Simulation summary

Al<sub>2</sub>Ge<sub>2</sub>O<sub>7</sub> in C2/c, No. 15, substitutional magnesium impurity at the aluminum site; hybrid DFT (HSE06); triple donor level (+2/+3) above E<sub>v</sub>: 0.82 eV; triple donor level (+2/+3) below E<sub>c</sub>: 4.80 eV; acceptor level (-1/0) above E<sub>v</sub>: 1.28 eV; acceptor level (-1/0) below E<sub>c</sub>: 4.34 eV
Bi<sub>2</sub>AuAgBa in P2<sub>1</sub>/m, No. 11, (100) surface plane, top layer Au, then Ba; r2SCAN+rVV10; γ<sub>surf</sub>: 0.71 J m-2